Simulation summary

SbInF$_6$ (#148), -0.75% biaxial strain in the (0001) plane; HSE06 (remark: doubtful: it relaxed to a cell whose proportions differ from the given one's by over 8%); mean electron effective mass 0.53 electron masses
platinum diselenide (#14); r2SCAN+rVV10; shortest distance from Pt to another atom 2.433 Å